Simulation summary

[PBE] PtSn4 (space group Ccce): near-Fermi-level density of states (DOS, window half-width ≈ 0.2 eV) = 0.354 states/eV per atom